Within PET-OMat-S (machine-learned potential), ordered Sr2.5Ca0.5Hg2 [No. 123] is found to have a compression modulus of 22 GPa.